| Compound | Symmetry | Method | Result |
|---|---|---|---|
| Sc2HfNiIr2Al3 | #38 | r2SCAN | unscreened Drude plasma energy 4.19 eV; lowest principal unscreened plasma frequency 2.52 eV; lowest volume plasmon energy Ep 16.37 eV; total solar absorptance of an opaque surface 40 %; fraction of daylight transmitted by a 10-nm-thick film 22 %; hyperbolic bandwidth 0.00 eV |
| ThMgSi2 | #141 | r2SCAN | unscreened Drude plasma energy 3.22 eV; lowest principal unscreened plasma frequency 3.17 eV; lowest volume plasmon energy Ep 15.26 eV; negative of the ratio of the real to the imaginary part of the permittivity at 633 nm 0.12; total solar absorptance of an opaque surface 39 %; fraction of daylight transmitted by a 10-nm-thick film 23 % |
| MoMnFe2 | #216 | r2SCAN | unscreened Drude plasma energy 4.66 eV; lowest volume plasmon energy Ep 9.91 eV; total solar absorptance of an opaque surface 38 %; fraction of daylight transmitted by a 10-nm-thick film 15 %; average interband contribution to Im(ε) in the 800–2500 nm range 44 |
| VMo2Ir3 | #47 | r2SCAN | unscreened Drude plasma energy 6.74 eV; lowest principal unscreened plasma frequency 6.64 eV; lowest volume plasmon energy Ep 13.07 eV; total solar absorptance of an opaque surface 34 %; fraction of daylight transmitted by a 10-nm-thick film 10 %; hyperbolic bandwidth 0.00 eV |